tetragonal TbCo4B4 (P42/nmc) by r2SCAN meta-GGA -> net moment without 4f moments 0.00 μB per formula unit
Y$_3$C (R$\bar{3}$m) by r2SCAN meta-GGA -> resistivity times mean free path along worst axis 78.9 ×10⁻¹⁶ Ω m², spin polarisation of current 57 %
CuZrTiS$_4$ (Imma) by r2SCAN meta-GGA -> magnetic moment 0.1 μB/atom
C$_{18}$H$_{26}$N$_2$O$_{10}$P$_2$ (P$\bar{1}$) by r2SCAN+rVV10 -> mean Bader charge (C) 0.22 e, mean Bader charge (H) 0.22 e, mean Bader charge (P) 3.65 e, mean Bader charge (O) -1.41 e, mean Bader charge (N) -1.38 e